HfSTe5Zr2 (Cm) (ε_biax = -0.5% in the (001) plane) was studied in rev-vdW-DF2, where its density of states within about 0.2 eV of the Fermi level equals 0.260 states/eV per atom, its energy relative to the unstrained cell equals 0.284 meV/atom and its mean in-plane stress, positive in tension equals -0.266 GPa.
Within GGA-PBEsol, Co3Ni5 (P4/mmm) is found to have a density of states within about 0.2 eV of the Fermi level of 1.025 states/eV per atom, a spin polarisation near the Fermi level of -69.72 %, a largest spin moment on one atom of 1.681 μB and an orbital moment of the most magnetic element of 0.075 μB.